1. am-InGaZnO₄, In atom (neighbours O at 2.13, 2.16, 2.17, 2.23, 2.26 and 2.36 Å; nearest metal Zn at 3.14 Å; 3.94 Å from the defect) at an O vacancy (charge +1; the missing O was bonded to 2 Ga and 1 Zn; nearest metals Ga at 1.7 Å, Ga at 1.8 Å, Zn at 2.0 Å, In at 3.7 Å and Zn at 3.8 Å): r2SCAN meta-GGA (remark: a learned potential made the glass; this form is never the stable one in HSE06) net s spin on the atom (in its PAW sphere) 0.009 electrons, net p spin on the atom (in its PAW sphere) 0.006 electrons, net d spin on the atom (in its PAW sphere) 0.003 electrons